Simulation summary

Rb2LaSmO4 (P2/m)
functional: hybrid DFT (HSE06)
remark: 4f levels left out
calculated Eg^dir: 4.68 eV

TaPuO₄ (No. 13)
functional: r²SCAN shifted to the HSE06 gap
n∞: 2.12
electronic dielectric constant: 4.48
RI at 589 nm: 2.17
birefringence Δn at long wavelengths: 0.154
Δn(589 nm): 0.182
V-number: 24

Zn₅Pd₆Zr (No. 65)
functional: DFT (r2SCAN)
electric field gradient Vzz at Zr: -3.71 ×10²¹ V/m²
EFG asymmetry (Zr): 0.82
absolute value of the nuclear quadrupole coupling constant of zirconium: 15.8 MHz
highest-frequency Zr NQR line: 4.30 MHz

K2BiPuO6 (Fm-3m)
functional: r²SCAN shifted to the HSE06 gap
n∞: 2.60
electronic dielectric constant: 6.75
RI at 589 nm: 3.09
absorption threshold for vertical transitions at α = 1 μm⁻¹: 2.22 eV
calculated absorption onset relative to the band gap: 0.29 eV
absorption threshold for vertical transitions at α = 10 μm⁻¹: 2.71 eV